Formula & Space group & Functional & Result \\
\hline
Ca$_{2}$HfSnN$_{4}$ & P2/m & r²SCAN & nearest neighbours (Hf–N) 2.23 Å; nearest neighbours (Sn–N) 2.24 Å; nearest neighbours (Ca–N) 2.44 Å \\
Sr$_{2}$Ca$_{4}$Bi$_{3}$F$_{2}$ & I4/mmm & r2SCAN+rVV10 & states at the Fermi level 0.49 per eV per atom \\